Computed values

[r2SCAN] copper (Cu) (Fm-3m, no. 225), H_i–P_Cu defect pair, 108-site supercell, 2.39 Å apart, sharing no host neighbours, H beside 5 Cu (remark: not checked against measurements): pair binding energy (positive when binding is favorable) = -0.303 eV